Simulation summary

## rhombohedral Pd3Zn (R-3m)
PBEsol+DMFT results
calculated band gap: 0.0 eV

## Ga2AlPAs2 (P3m1), +1.5% biaxial strain in the (0001) plane
GW (G0W0 from r2SCAN) results
calculated smallest direct gap: 2.035 eV

## AgCuTl2S4 (I-42m), +1.2% biaxial strain in the (001) plane
DFT-HSE06 results
calculated smallest direct gap: 0.158 eV
energy relative to the unstrained cell: 1.213 meV/atom
mean in-plane stress, positive in tension: 0.697 GPa

## tetragonal Ca4GeTe5 (I4)
DFT-HSE06 results
calculated smallest direct gap: 2.615 eV
hole mass (harmonic mean over directions): 0.660 m_e